Calculated properties

CoPtCu (space group P3m1) was studied in PET-OMat-S (machine-learned potential), where its average volume per atom equals 13.1 Å^3/atom.
monoclinic HfZr3O8 (space group C2/m, No. 12) (pressurized to 16 GPa) was studied in LDA (remark: doubtful), where its directional harmonic mean hole mass ⟨1/m_h*⟩⁻¹ equals 0.695 mₑ.
trigonal HgZnSSe (space group P3m1, No. 156) was studied in r2SCAN, where its computed energy band gap equals 0.62 eV.
tetragonal HfZrO4 (space group P-4m2, No. 115) (lattice parameters set to HfGeO4 values) was studied in PBE, where its average nearest-neighbor distance equals 2.024 Å and its mean distance between the zirconium site and the 4 closest atoms equals 2.030 Å.